{"formula": "cubic TiH2", "case": "(111) surface plane, 10.2 Å thick layer", "xc": "DFT-LDA", "remark": "doubtful: it includes the strain energy of another functional's geometry", "surface energy σ [J m-2]": 1.9}
{"formula": "InAl2As2Sb", "sg": "Imm2, orthorhombic", "case": "(100) surface plane, 6.3 Å thick layer", "xc": "DFT (PBEsol)", "surface energy σ [J m-2]": 0.7}